First-principles data

| formula | space group | case | theory | remark | result |
|---|---|---|---|---|---|
| the reaction Al(C2H5)F* → AlF* + C2H5* on Al/Ni-terminated NiAl(110) | - | - | r2SCAN+rVV10//rev-vdW-DF2 | this method puts whole depositions too far uphill | reaction energy (each species adsorbed separately) 0.86 eV |
| gas-phase reaction In(OtBu)3 → In(OH)(OtBu)2 + Me2C=CH2 | - | - | PBE0-D3(BJ) | not checked against measurements | activation enthalpy at 298 K (one step) 237.7 kJ/mol; activation entropy at 298 K and 1 bar (one step) 28 J/(mol K) |
| ordered Hf0.5Zr0.5O2 | Pc, no. 7 | sulfur atom occupying an oxygen lattice site, an ordered alloy, in its lowest form at each charge | DD-r2SCAN | not checked against measurements | lowest principal value of the elastic dipole (positive if it expands the crystal) (charge 0) 1.9 eV; middle principal value of the elastic dipole (positive if it expands the crystal) (charge 0) 14.6 eV; highest principal value of the elastic dipole (positive if it expands the crystal) (charge 0) 23.2 eV |
| gaseous Rh(CO)3(NO) | - | name: tricarbonyl(nitrosyl)rhodium | ωB97M-V//ωB97X-D3(BJ) | not checked against measurements | vertical electron affinity 0.59 eV |
| clean TiN(100) | - | reaction MoF6 → MoF6* (between the inhibitors) at a full inhibitor layer of aniline (bound by aniline → C6H6N* + ½ H2; 4.5 per nm²), less one molecule per cell,, 1.78 nm² cell | optB88-vdW//r2SCAN+rVV10 | not checked against measurements; the top may be a constrained point on the way into the layer | transition-state energy (relative to the separated reactants) -1.30 eV |
| one Al atom on suspended single-layer h-BN with a 21.8° tilt GB made of 5-7 rings, N-N bonded | - | where it lands from below | r2SCAN+rVV10 | - | Bader charge of Al 0.48 e; Hirshfeld moment of Al 0.48 μB; net spin moment 1 μB; shortest Al-N distance 2.20 Å; shortest Al-B distance 2.44 Å |
| gas-phase reaction Y(OMe)3 → YH(OMe)2 + HCHO | - | - | CCSD(T)//PBE0-D3(BJ) | not checked against measurements; the saddle lies below the separated products | activation enthalpy at 298 K (one step) 178.2 kJ/mol |
| gas-phase abstraction Ru(cymene)(tmm) + H → Ru(cyclo[C(C(CH3)2)CHCHC(CH3)CHCH])(tmm) + H2 | - | cymene: p-cymene, tmm: trimethylenemethane | ωB97M-V//ωB97X-D3(BJ) | - | Eckart tunneling factor at the highest transition state (100 °C) 2.6; Eckart tunneling factor at the highest transition state (200 °C) 1.8; Eckart tunneling factor at the highest transition state (300 °C) 1.5; Eckart tunneling factor at the highest transition state (400 °C) 1.4 |
| interstitial O near the interface of SiO2 on Si(001) under 1.5% biaxial compression | - | 0.1 Å into the Si from interface 1, bonded to 2 Si at charge 0, bonded to 2 Si at charge -2 | DFT (r2SCAN) | one site in one model; one charge is only metastable; the same calculation in HSE06 missed its lab check | transition level above valence band of Si (0/-2) 1.95 eV |
| an antiparallel bilayer of H-WTe2 on H-MoTe2 in AbA CbC stacking | - | sites lettered from the bottom, anions in capitals, strained to a common lattice | optB86b-vdW | not checked against measurements | calculated band gap 0.99 eV |
| Σ9 (111)/(-1-15)[1-10] asymmetric tilt grain boundary in rock-salt ZrN | - | - | RPBE | not checked against measurements | work of separation 2.11 J/m² |
| a-InGaZnO (In:Ga:Zn = 1:1:2) | - | In atom (bonded to 5 O; 3.65 Å from the defect) at interstitial H (charge +1; as a hydroxyl; nearest metals Zn at 2.3 Å, In at 2.6 Å, In at 2.8 Å, Ga at 2.8 Å and Zn at 3.3 Å) | LAK on r2SCAN geometries | such values missed their lab check, which had only other elements; a learned potential made the glass | quadrupole coupling C_Q of ¹¹⁵In -235 MHz |
| amidinate ligand loss (Al(Me-amd)I* → AlI* + Me-amd*) on the Al/Rh termination of RhAl(110) | - | Me-amd: N,N'-dimethylacetamidinate | optB88-vdW//rev-vdW-DF2 | the same calculation in rev-vdW-DF2 missed its lab check; a pose with a barely broken bond is lower; DFT didn't follow the whole path | activation barrier from the adsorbed reactant 0.60 eV |
| amorphous TiO2 surface bearing 4.1 OH groups per nm² | - | reaction [C6H5N]H* + Ru(EtCp)2 → [C6H5N]Ru(EtCp)* + EtCpH (Ru(EtCp)2 = bis(ethylcyclopentadienyl)ruthenium) at a full inhibitor layer of aniline (bound by aniline + OH* → C6H6N* + H2O; 2.7 per nm²), 1.46 nm² cell, gas at 10 Pa | transition-state theory on optB88-vdW//r2SCAN+rVV10 | not checked against measurements; one patch of a glass that a learned potential made; the separated products may be too high; with estimated vibrations | Arrhenius activation energy of desorption of the gaseous product (250 °C) 0.85 eV; log10 of the rate constant of desorption of the gaseous product in s⁻¹ (250 °C) 10.1 |
| Ni2Al3 | P-3m1 | antisite disorder, long-range order parameter 0.75, where 1 is ordered and 0 random, atoms at rest, averaged over directions | r2SCAN + Kubo-Greenwood on PBEsol geometries | not checked against measurements | residual resistivity 72.5 μΩ cm |
| hydroxylated bixbyite In2O3(111), with 3.4 bridging OH per nm² | - | reaction O-H* + MoO2Cl2 → O-MoO2Cl* + HCl (first ligand exchange), 1.78 nm² cell | r2SCAN+rVV10 | not checked against measurements; a more strongly bound state lies off this path | adsorption energy before reaction (negative if bound) -2.05 eV |
| reaction Nb(N(CH3)2)* + H* → Nb* + HN(CH3)2* on Si-terminated NbSi2(10-12) | - | - | optB88-vdW//rev-vdW-DF2 | this method puts whole depositions too far uphill; the surface itself rearranges | reaction energy (each species adsorbed separately) 0.82 eV |
| Ir deposited on Ir(111) by thermal ALD with alternating Ir(MeCp)(CHD) and HCOOH pulses | - | doses: 10 Pa for 2 s then 100 Pa for 10 s, with 5 s purges, chd: 1,3-cyclohexadiene | a mean-field microkinetic model on rev-vdW-DF2 (worse than guessing on published processes) | this model missed its lab check; the model has no sink for the precursor's carbon, so any that stays limits growth; self-limited growth, with solid C favoured | net Ir growth per cycle (400 °C) 0.91 atoms/nm² |
| the gas-phase reaction AlHCl2 → AlCl2 + H | - | - | ωB97M-V//PBE0-D3(BJ) | not checked against measurements | bond dissociation enthalpy at 298 K 357.0 kJ/mol; Gibbs energy of reaction at 298 K and 1 bar 322 kJ/mol; Gibbs energy of reaction at 500 K and 1 bar 299 kJ/mol; Gibbs energy of reaction at 700 K and 1 bar 274 kJ/mol |
| the aqueous cleavage of the Si-N bond of Si(NH2)3-N(SiH3)2 (a cluster model of silicon nitride) by NH3 | - | 3 further explicit waters, etchant at 1 mol/L, associative path | PBE0-D3(BJ)/SMD//B3LYP-D4 | this method missed its lab check; the change with temperature is unreliable; ωB97M-V's Si-N barriers are far below those from measured etch rates | log10 of the Eyring rate per bond in s⁻¹ (80 °C, 1 mol/L of etchant) -5.6 |
| silver cluster (n = 5) on a graphene support | - | lowest flat-lying form | r2SCAN+rVV10 | the program warned about an electronic state | shortest Ag-Ag distance within the cluster 2.66 Å; shortest distance to a surface C atom 3.24 Å; net Bader charge on the cluster 0.08 e; net Hirshfeld spin moment on the cluster 0.8 μB; adhesion energy against the free cluster frozen in this shape (positive if bound) 0.92 eV |
| La-doped wurtzite AlN with La on 16.7% of cation sites | - | (0001) film at +1% biaxial strain, one quasi-random Al40La8N48 cell, lowest unconstrained path found for polarization reversal in 48 formula units | DFT (r2SCAN) | not checked against measurements | switching barrier 42.8 meV per formula unit |
| C in place of one Ti atom in the top plane of the Si/Ti-terminated C54-TiSi2(131) surface | - | axes a < b < c, C relaxes off the site | RPBE on rescaled rev-vdW-DF2 geometries | the same calculation in rev-vdW-DF2 missed its lab check on pure metals; metastable, as the impurity lies lower away from the site | substitution energy (C taken from gaseous CH4 minus 2 H2, Ti returned to solid Ti) 4.40 eV; segregation energy (from the like site 4.6 Å deep, negative if this site is favored) -2.08 eV |
| bare Ru(0001) | - | reaction CoCp(CO)2 → Co(C5H5)(CO)* + CO* (CoCp(CO)2 = dicarbonyl(cyclopentadienyl)cobalt) at a full inhibitor layer of bis(dimethylamino)dimethylsilane (bound by SiMe2(NMe2)2 → SiC6H17N2* + ½ H2; 1.9 per nm²), less one molecule per cell,, 1.57 nm² cell, gas at 10 Pa | transition-state theory on rev-vdW-DF2//r2SCAN+rVV10 | not checked against measurements; from a constrained structure, not a true saddle; the product can fall back, so it assumes a further step that takes 1 s; with estimated vibrations | log10 of the net rate per site in s⁻¹, ignoring competing reactions (150 °C) 4.2; log10 of the net rate per site in s⁻¹, ignoring competing reactions (250 °C) 3.9; log10 of the net rate per site in s⁻¹, ignoring competing reactions (350 °C) 3.5 |
| amorphous In-Ga-Zn oxide (In:Ga:Zn = 5:1:3) | - | O atom (bonded to 2 In and 2 Zn at 1.90 to 2.19 Å), defect-free, quenched sample 1 | DFT (r2SCAN) | such values missed their lab check; a learned potential made the glass | quadrupole coupling C_Q of ¹⁷O 1.39 MHz; field-gradient asymmetry η 0.81 |
| gas-phase dissociative ionization e⁻ + Co(acac)3 → Co(acac)2 + acac⁺ (rearranged) + 2 e⁻ | - | acac: acetylacetonato | B2GP-PLYP-D3(BJ)//ωB97X-D3(BJ) | not checked against measurements | thermochemical threshold energy at 0 K 9.93 eV |
| O vacancy near the SiO2/strained-Si0.5Ge0.5(001) interface, strain set by Si | - | 5.6 Å into the amorphous SiO2 from interface 2, at a site bonded to 2 Si | hybrid DFT (HSE06) | one site in one model | net spin moment (charge state 0) 0.00 μB; shortest distance across the vacancy, Si-Si (charge state 0) 2.47 Å |
| hydroxylated monoclinic ZrO2(-111), with 4.5 bridging OH per nm² | - | reaction O-H* + HfCl4 → O-HfCl3* + HCl, 1.33 nm² cell | HSE06-D3(BJ)//r2SCAN+rVV10 | r2SCAN+rVV10 missed its lab check on barriers; a higher saddle may lie on the way; an unconfirmed saddle; includes a rearrangement of the surface; the saddle covers only part of the step; the saddle may be that of another motion | activation barrier (from the adsorbed state) 1.07 eV |
| gaseous OAc | - | name: the neutral radical of the acetato ligand | binary-encounter-Bethe (BEB) theory on Hartree-Fock orbitals with an ωB97M-V threshold | not checked against measurements | electron energy at the peak of the ionization cross section 94 eV |
| amorphous Ga2O3 | - | Ga atom (bonded to 5 O at 1.88 to 2.05 Å) (the higher in coupling of 2 such), defect-free, quenched sample 3 | LAK on r2SCAN geometries | such values missed their lab check; a learned potential made the glass | quadrupole coupling C_Q of ⁷¹Ga 8.6 MHz |
| 4H-silicon carbide | P6_3mc, no. 186 | defect pair of an arsenic atom occupying a silicon lattice site and a carbon-site vacancy, 4H polytype, charge +1, on the C site with 4 Si at 1.88 to 1.90 Å and the Si site with 4 C at 1.89 to 1.90 Å, atom: C with 3 Si at 1.86 to 1.88 Å and 1 As at 1.97 Å, 2.0 Å from the defect | HSE06 ΔSCF on r2SCAN geometries | such values missed their lab check | core-level C 1s binding-energy shift (relative to the same site in the perfect crystal) 0.57 eV; core-level C 1s binding-energy shift (relative to the mean over C's sites in the perfect crystal) 0.59 eV |
| HF-induced Ge-Ge bond breaking in Ge(GeH3)2(OH)-GeH3 (a germanium cluster model) in water | - | 3 further explicit waters, etchant at 1 mol/L, an alternative to the lowest path found, direct path with no adduct | PBE0-D3(BJ)/SMD//B3LYP-D4 | this method missed its lab check; rough, as a constrained structure stands in for a saddle; ωB97M-V's barriers for Ge and SiGe are far above those from measured etch rates | Gibbs energy barrier at 25 °C (largest rise from the reactants or any minimum reached first) 139.5 kJ/mol |